First-principles data

Crystal & Case & Functional & Remark & Net Co growth per cycle (300 °C) [atoms/nm²] & Net Si growth per cycle (300 °C) [atoms/nm²] & Net Co growth per cycle (400 °C) [atoms/nm²] & Net Si growth per cycle (400 °C) [atoms/nm²] \\
\hline
thermal ALD of CoSi on Co/Si-terminated CoSi(100) from Co(acac)3, then SiH2I2 & doses: 10 Pa for 2 s then 100 Pa for 10 s, with 5 s purges, acac: acetylacetonate & a mean-field microkinetic model on rev-vdW-DF2 (worse than guessing on published processes) & this model missed its lab check; the model has no sink for the precursor's carbon, so any that stays limits growth; some by-products' volatility is assumed; no growth of CoSi, with solid C favoured; that may be false, as this functional puts deposition too far uphill & 0.00 & 0.00 & 0.025 & 0.050 \\